First-principles data

- Mn2NaGe2 (I4/mmm): DFT-r2SCAN largest atomic magnetic moment 3.76 μB, magnetisation μ_0M 0.00 T, magnitude of the spin polarization at the Fermi level 0.00 %, energy of the lowest non-ferromagnetic order relative to the ferromagnetic state -166 meV per magnetic atom
- BiSrKTeO6 (P-1): DFT-r2SCAN cell volume per atom 15 Å³/atom